{"compound": "Lu2YN3", "space_group": "Immm", "system": "(010) surface, 7.2 Å film", "method": "GGA-PBE", "⟨dNN⟩ [Å]": 2.334, "film thickness t from the outermost nuclear positions [Å]": 4.759, "shortest interatomic distance [Å]": 2.319}
{"compound": "HfZrCN", "space_group": "R3m", "system": "neutral Hf monovacancy, 28-atom cell, from the pure elements", "method": "r²SCAN", "energy of formation [eV]": 5.5}
{"compound": "yttrium tantalate", "space_group": "P21", "system": "N dopant on an O site (site 2 of 4), 1 in 16", "method": "GGA-PBE", "substitution energy E_sub [eV]": 5.0}
{"compound": "Zn2HfSnO6", "space_group": "R3", "method": "SevenNet-0 (machine-learned potential)", "single-crystal elastic constant C44 [GPa]": 66.96, "Poisson's ratio (Voigt–Reuss–Hill average)": 0.325, "longitudinal sound speed in the polycrystalline material [km s⁻¹]": 5.986, "aggregate shear-wave velocity VS [km s⁻¹]": 3.051, "elastic Debye temperature θD [K]": 447.1}
{"compound": "LaIr2As2(100) surface", "space_group": "P4/nmm", "system": "6.5 Å film", "method": "PW91", "work function φ [eV]": 4.0}
{"compound": "CoFe", "space_group": "R-3m", "method": "r²SCAN", "near-Fermi-level density of states (DOS, window half-width ≈ 0.4 eV) [states/eV per atom]": 0.746, "degree of spin polarisation around EF [%]": -66.69, "largest atomic spin magnetic moment [μ_B]": 2.913, "experimental value": "CoFe (CuZn type, Pm-3m): ordered moment = 3 μB (for Fe, ordered state)"}
{"compound": "MgHgSeTe", "space_group": "R3m", "system": "neutral Mg-on-Te antisite, 28-atom cell, from the pure elements", "method": "r²SCAN", "remark": "doubtful", "energy of formation [eV]": 1.4}
{"compound": "rock salt magnesium selenide", "method": "HSE06@PBE", "computed band-gap energy [eV]": 2.7, "experimental value": "MgSe (zinc blende, F-43m): band gap = 4.05 eV (300 K)"}